We ran DFT (PBEsol) on Si₃Ge₂Sn in No. 119 (-2.4% uniaxial strain along [001]) and found that its strain energy E_s is 3.747 meV/atom and its axial stress under uniaxial loading (tensile positive) is -2.034 GPa.
When Li2MgHgN2 in R3m is calculated with BEEF-vdW, the volume is 12.2 Å^3/atom.